Calculated properties

r2SCAN+rVV10 run on half-Heusler LaPtBi [F-43m] finished: formation energy = -1.1 eV/atom
r²SCAN run on AlCo5Fe2 [Pbam] finished: mean energy of a set of vacancies = 1.43 eV
r2SCAN+rVV10 run on Bi3Ca10Pb3(10-12) [P-62m] finished: surface energy = 0.7 J/m2
r²SCAN run on Sr2Cu6P5 [I4/mmm] finished: formation energy = -0.5 eV/atom
r²SCAN run on Mg3BN3 [P63/mmc], interstitial F finished: volume that one added F atom takes up = 6.9 Å³, change of the cell's net moment with one F atom added = 0.97 μB
r²SCAN run on CuNi7P8Sc8 [Pm], spin-restricted finished: density = 5.37 g/cm³, cohesive energy = 5.23 eV/atom, states at Fermi level = 0.294 per eV per atom
the study of a defect (r2SCAN, against HSE06's band edges, with one trapped carrier's self-interaction removed) run on Mg7Al22O40 [Cm], interstitial F finished: defect's formation energy in mid-gap, under the growth that favours it = 1.83 eV, interstitial's formation energy in mid-gap, from its element = -1.35 eV
r²SCAN run on Ag16CdGe8Mg7O32(100) [I-4] (remark: perhaps lowered by a distortion) finished: surface energy = 1.1 J/m2
r²SCAN run on AgGa16Sn7O32 [Cm] (remark: the magnetic order is undecided) finished: magnetic moment = 0.0 μB/atom
r²SCAN run on Mo13O33 [C2] finished: formation energy = -2.1 eV/atom
G0W0 with the Wannier-Mott model (from r2SCAN) run on CdInSbTe [R3m] (remark: with the binding by the Wannier-Mott model) finished: calculated optical gap by G0W0 and the Bethe-Salpeter equation = 0.69 eV, energy of the lowest direct exciton by G0W0 and the Bethe-Salpeter equation = 0.69 eV
r2SCAN, against HSE06's band edges run on SnWO4 [Pnna], interstitial Cu finished: defect's deepest level, from the nearer band edge = 0.70 eV
r²SCAN run on AsHgLiO4 [I-4] finished: calculated band gap = 2.2 eV
r²SCAN run on FeRh4Si2 [R-3m] finished: shear modulus = 95 GPa, Young's modulus = 250 GPa
r²SCAN run on Hf2TiO6 [P21/c] finished: calculated band gap = 3.6 eV
r²SCAN run on Cu2GaLa2 [Immm] finished: volume = 22 Å³/atom
r²SCAN run on YbBr2 [Pbca], (111) surface finished: ionization potential = 3.1 eV
r²SCAN run on Cu2HgSe3SnTe(001) [Cm] finished: surface energy = 0.3 J/m2
r2SCAN+rVV10 run on magnesium orthotellurate (Mg3TeO6) [R-3] finished: formation energy = -2.4 eV/atom
G₀W₀@r2SCAN, before the exciton run on O6Sc3Y [P2_1/m] finished: calculated band gap by G0W0, before the exciton = 4.91 eV
r2SCAN+rVV10 run on O9Ti2V4 [P-3c1] finished: shear modulus = 94 GPa, Young's modulus = 248 GPa
r2SCAN+rVV10 run on La4Ir2I3 [P-3m1] finished: density = 7.36 g/cm³, energy above competing phases = 39 meV/atom, cohesive energy = 5.33 eV/atom, states at Fermi level = 0.59 per eV per atom
HSE06 run on CdCu2GeS3Te [Cm] finished: calculated band gap = 1.2 eV
r²SCAN run on AuTa2(110) [P4_2/mnm] finished: surface energy = 2.4 J/m2